Simulation summary

Task: estimate the DFT-PBEsol result for a neutral Sb vacancy (site 2 of 3) in In4PSb3 in R3m (32-atom cell).
Answer: density of electronic states g(E) within roughly 0.4 eV on either side of the Fermi level 0.179 states/eV per atom

Task: estimate the DFT-r2SCAN result for HfPtCuIn in F-43m.
Answer: a 6.475 Å

Task: estimate the r²SCAN+D3(BJ)-ATM result for BaMo3Se3 in P63/m (remark: doubtful: it includes the strain energy of another functional's geometry).
Answer: E_form -0.98 eV/atom

Task: estimate the HSE12 result for the Cd4MgO5(001) surface in I4/m, no. 87 (film thickness 4.6 Å).
Answer: ionisation energy 5.74 eV